Calculated properties

We ran PET-OMat-S (machine-learned potential) on I substituting for Te (site 2 of 2) in Ga2OSTe (space group Imm2) (1 in 6) and found that its substitutional energy is 0.2 eV.
We ran RPBE on nickel replacing copper in C15 Cu2Mg (substitution level 1/16) (remark: doubtful: it includes the strain energy of another functional's geometry) and found that its substitutional energy is 0.0 eV.
We ran MACE-MPA-0 (machine-learned potential) on germanium replacing aluminum (site 3 of 5) in Al5GaN6 (space group P3m1, trigonal) (substitution level 1/20) and found that its substitutional energy is 3.1 eV.
We ran PBE on scandium replacing zirconium in ordered Hf0.5Zr0.5O2 (space group P-4m2, tetragonal) (substitution level 1/4) and found that its substitutional energy is 2.6 eV.
When cobalt replacing nickel in nickel monoaluminide (space group P4/mmm, tetragonal) (-1% biaxial strain in the (001) plane, 1/16 doping) is calculated with PBE, the substitutional energy is 0.2 eV.
We ran SevenNet-0 (machine-learned potential) on Sn substituting for Al in ScGa2AlO6 (space group R3) (1 in 4) and found that its substitutional energy is 4.6 eV.
When N substituting for O (5-fold site) in SrRuO3 (space group Imma) (1 in 18) is calculated with SevenNet-l3i5 (machine-learned potential), the substitutional energy is 2.9 eV.
We ran PBE on arsenic replacing carbon (next to 1 Si and 3 Ti) in TiSiC2 (space group P63mc, hexagonal) (substitution level 1/16) and found that its substitutional energy is 2.5 eV.
We ran PET-MAD-S 1.6 (machine-learned potential) on antimony replacing germanium (site 7 of 11) in Ge11Si (space group P1, triclinic) (substitution level 1/22) and found that its substitutional energy is 0.7 eV.
When a bismuth substitutional in diamond cubic silicon (space group Fd-3m, cubic) (substitution level 1/54) is calculated with SevenNet-0 (machine-learned potential), the substitutional energy is 1.0 eV.
We ran rSCAN on selenium replacing phosphorus in Al4PAs2Sb (space group P-42m, tetragonal) (substitution level 1/4) (remark: doubtful: it includes the strain energy of another functional's geometry) and found that its substitutional energy is 0.6 eV.
We ran PBE on palladium replacing titanium in ordered Hf0.5Ti0.5O2 (space group I-4m2, tetragonal) (substitution level 1/5) (remark: doubtful: it includes the strain energy of another functional's geometry) and found that its substitutional energy is 9.1 eV.
We ran LDA on phosphorus replacing sulfur (next to 3 Zr) in MoZrS4 (space group P-6m2, hexagonal) (-1.6% biaxial strain in the (0001) plane, 1/16 doping) (remark: doubtful: it includes the strain energy of another functional's geometry) and found that its substitutional energy is 2.6 eV.
When cadmium replacing silver in Al3Ag (space group C2/m, monoclinic) (substitution level 1/9) is calculated with r2SCAN (remark: doubtful: it includes the strain energy of another functional's geometry), the substitutional energy is 0.4 eV.
When Sn substituting for Al in InGaAl2O6 (space group P-3m1) (1 in 8) is calculated with vdW-DF (remark: doubtful: it includes the strain energy of another functional's geometry), the substitutional energy is 6.5 eV.
We ran PBE on platinum replacing lithium (3-fold site) in WHfLi2O6 (space group R3, rhombohedral) (substitution level 1/8) and found that its substitutional energy is 7.0 eV.